A defect pair of substitutional Ga on the Al site and substitutional Mg on the Al site (Ga_Al–Mg_Al) in theta-alumina (charge +1, spin 1, on the Al site with 4 O at a mean 1.77 Å and the Al site with 6 O at a mean 1.93 Å, about C1 symmetry, nucleus: Ga with 4 O at 1.81 to 1.85 Å, part of the defect, 4.24 Å from the atom with the most spin) was studied in hybrid DFT (HSE06) (remark: the isotropic part lacks core polarization), where its principal value of A(⁶⁹Ga) closest to zero equals -1.21 MHz, its intermediate-magnitude principal value of the ⁶⁹Ga hyperfine tensor equals -1.60 MHz and its ⁶⁹Ga A-tensor eigenvalue of largest magnitude equals -1.63 MHz.

A defect pair of substitutional N on the O site and the Li interstitial (N_O–Li_i) in β-gallium oxide in C2/m (charge +1, spin 1/2, on the O site with 3 Ga at a mean 1.87 Å, about C1 symmetry, nucleus: Ga with 3 O at 1.83 to 1.86 Å and 1 N at 1.89 Å, 1.89 Å from the atom with the most spin) was studied in hybrid DFT (HSE06) (remark: the isotropic part lacks core polarization), where its principal value of A(⁶⁹Ga) closest to zero equals -119 MHz, its intermediate-magnitude principal value of the ⁶⁹Ga hyperfine tensor equals -126 MHz and its ⁶⁹Ga A-tensor eigenvalue of largest magnitude equals -129 MHz.

Within hybrid DFT (HSE06), a defect pair of substitutional F on the N site and substitutional Mn on the Ga site (F_N–Mn_Ga) in wurtzite gallium nitride in P63mc (charge -1, spin 5/2, about C1 symmetry, nucleus: Ga with 4 N at 1.91 to 1.96 Å, 3.19 Å from the atom with the most spin) (remark: the isotropic part lacks core polarization) is found to have a principal value of A(⁶⁹Ga) closest to zero of 8.49 MHz, an intermediate-magnitude principal value of the ⁶⁹Ga hyperfine tensor of 9.19 MHz and a ⁶⁹Ga A-tensor eigenvalue of largest magnitude of 10.9 MHz.

Within hybrid DFT (HSE06), a defect pair of substitutional Si on the As site and substitutional Si on the As site (Si_As–Si_As) in zinc-blende gallium arsenide (charge -1, spin 1/2, about C2v symmetry, nucleus: Ga with 2 Si at 2.43 to 2.44 Å and 2 As at 2.46 Å, 2.43 Å from the atom with the most spin) (remark: probably depends on the cell's size; the isotropic part lacks core polarization) is found to have a principal value of A(⁶⁹Ga) closest to zero of -49.4 MHz, an intermediate-magnitude principal value of the ⁶⁹Ga hyperfine tensor of -160 MHz and a ⁶⁹Ga A-tensor eigenvalue of largest magnitude of -161 MHz.

Ga on Mg's site next to N on O's site in MgO in Fm-3m (charge +1, spin 1/2, about C2v symmetry, nucleus: Ga with 1 N at 1.99 Å and 5 O at 2.02 to 2.06 Å, part of the defect, 1.99 Å from the atom with the most spin) was studied in hybrid DFT (HSE06) (remark: the isotropic part lacks core polarization), where its principal value of A(⁶⁹Ga) closest to zero equals -105 MHz, its intermediate-magnitude principal value of the ⁶⁹Ga hyperfine tensor equals -108 MHz and its ⁶⁹Ga A-tensor eigenvalue of largest magnitude equals -109 MHz.

Within hybrid DFT (HSE06), a defect pair of substitutional Li on the Zn site and substitutional Mg on the Zn site (Li_Zn–Mg_Zn) in IGZO (InGaZnO4) in P2/m (Ga and Zn ordered in rows, charge +1, spin 1, about Cs symmetry, nucleus: Ga with 5 O at 1.87 to 2.12 Å, 1.92 Å from the atom with the most spin, mean of 2 alike) (remark: the isotropic part lacks core polarization) is found to have a principal value of A(⁶⁹Ga) closest to zero of -40.0 MHz, an intermediate-magnitude principal value of the ⁶⁹Ga hyperfine tensor of -41.1 MHz and a ⁶⁹Ga A-tensor eigenvalue of largest magnitude of -42.3 MHz.

Within hybrid DFT (HSE06), substitutional Cr on the Ga site (Cr_Ga) in zinc-blende gallium phosphide (charge 0, spin 3/2, about C3v symmetry, nucleus: Ga with 4 P at 2.36 to 2.38 Å, 3.83 Å from the atom with the most spin, mean of 6 alike) (remark: the isotropic part lacks core polarization) is found to have a principal value of A(⁶⁹Ga) closest to zero of 20.0 MHz, an intermediate-magnitude principal value of the ⁶⁹Ga hyperfine tensor of 20.3 MHz and a ⁶⁹Ga A-tensor eigenvalue of largest magnitude of 21.9 MHz.